Calculated properties

compound & system & functional & remark & result \\
\hline
non-defect Ge–Ge bond near the interface of Ge(001) covered by GeO$_{2}$ & 1.1 Å into the Ge from interface 1, total charge 0, reaction: Ge-Ge + HCl → Ge-Cl + H-Ge & RPBE & one path at one site in one model; may include a change elsewhere in the stack; an end point may not be fully relaxed; not checked against measurements & energy of the reaction-path starting point relative to the neutral site and HCl at infinite separation 1.30 eV; transition-state energy relative to the isolated neutral site and gas-phase HCl 3.01 eV \\
O vacancy near the interface of SiO$_{2}$ on Si$_{0.5}$Ge$_{0.5}$(001) at the in-plane lattice constant of Si & 0.9 Å into the Si0.5Ge0.5 from interface 1, total charge 0, reaction: Si-Si + HCl → Si-Cl + H-Si & HSE06 & one path at one site in one model; not checked against measurements & energy of the reaction-path starting point relative to the neutral site and HCl at infinite separation 0.83 eV; transition-state energy relative to the isolated neutral site and gas-phase HCl 1.47 eV; energy of the final state with respect to the neutral site plus free HCl -0.48 eV \\